DFT results

* MgO in Fm-3m, B on Mg's site next to Na on Mg's site, charge +1, spin 1/2, about C1 symmetry, nucleus: Mg with 6 O at 2.02 to 2.12 Å, 2.11 Å from the atom with the most spin: HSE06 (remark: the isotropic part lacks core polarization) isotropic hyperfine constant a(²⁵Mg) 5.03 MHz, anisotropic ²⁵Mg hyperfine coupling constant b (A∥ = a + 2b) -0.81 MHz
* 4H-SiC in P63mc, B on Si's site next to Mg on Si's site, 4H polytype, charge 0, spin 3/2, on the quasi-cubic site of Si and the quasi-cubic site of Si, about C1 symmetry, nucleus: Mg with 4 C at 2.12 to 2.16 Å, part of the defect, 2.12 Å from the atom with the most spin: PBEsol on HSE06 geometries (remark: the ground state is unsure; the isotropic part lacks core polarization) isotropic hyperfine constant a(²⁵Mg) 1.35 MHz, anisotropic ²⁵Mg hyperfine coupling constant b (A∥ = a + 2b) -0.48 MHz
* monoclinic HfO₂, complex formed by Hf-site Mg and Hf-site Nb (MgHf–NbHf), charge -2, spin 1/2, about C1 symmetry, nucleus: Mg with 6 O at 2.05 to 2.28 Å, part of the defect, 3.78 Å from the atom with the most spin: HSE06 (remark: the isotropic part lacks core polarization) isotropic hyperfine constant a(²⁵Mg) -0.99 MHz, anisotropic ²⁵Mg hyperfine coupling constant b (A∥ = a + 2b) -0.14 MHz
* α-quartz SiO₂ in P3₂21, no. 154, complex formed by Si-site Mg and O-site S (MgSi–SO), charge -1, spin 1/2, about C1 symmetry, nucleus: Mg with 3 O at 1.83 to 1.89 Å and 1 S at 2.53 Å, part of the defect, 2.53 Å from the atom with the most spin: HSE06 (remark: the isotropic part lacks core polarization) isotropic hyperfine constant a(²⁵Mg) 1.28 MHz, anisotropic ²⁵Mg hyperfine coupling constant b (A∥ = a + 2b) -0.11 MHz
* wurtzite AlN in P63mc, Ge on Al's site next to Mg on Al's site, charge +1, spin 1/2, about Cs symmetry, nucleus: Mg with 4 N at 1.99 to 2.20 Å, part of the defect, 2.2 Å from the atom with the most spin: r2SCAN on HSE06 geometries (remark: the isotropic part lacks core polarization) isotropic hyperfine constant a(²⁵Mg) 6.34 MHz, anisotropic ²⁵Mg hyperfine coupling constant b (A∥ = a + 2b) -1.79 MHz
* beta-Ga₂O₃, complex formed by Ga-site Mg and Ga-site Sn (MgGa–SnGa), charge +1, spin 1/2, on the Ga site with 6 O at a mean 2.00 Å and the Ga site with 6 O at a mean 2.00 Å, about C1 symmetry, nucleus: Mg with 6 O at 1.98 to 2.12 Å, part of the defect, 2.12 Å from the atom with the most spin: r2SCAN on HSE06 geometries (remark: the isotropic part lacks core polarization) isotropic hyperfine constant a(²⁵Mg) 2.08 MHz, anisotropic ²⁵Mg hyperfine coupling constant b (A∥ = a + 2b) -0.19 MHz
* alpha-Al₂O₃ in R3̄c, no. 167, complex formed by Al-site C and Al-site Mg (CAl–MgAl), charge -1, spin 1/2, about C1 symmetry, nucleus: Mg with 6 O at 1.94 to 2.10 Å, part of the defect, 2.96 Å from the atom with the most spin: PBEsol on HSE06 geometries (remark: the isotropic part lacks core polarization) isotropic hyperfine constant a(²⁵Mg) -0.63 MHz, anisotropic ²⁵Mg hyperfine coupling constant b (A∥ = a + 2b) -0.17 MHz
* cubic C in Fd3̄m, no. 227, complex formed by substitutional B and substitutional Mg (BC–MgC), charge +1, spin 1, about C3v symmetry, nucleus: Mg with 1 B at 1.87 Å and 11 C at 1.92 to 2.57 Å, part of the defect, 1.92 Å from the atom with the most spin: HSE06 (remark: the isotropic part lacks core polarization) isotropic hyperfine constant a(²⁵Mg) 20.2 MHz, anisotropic ²⁵Mg hyperfine coupling constant b (A∥ = a + 2b) 2.51 MHz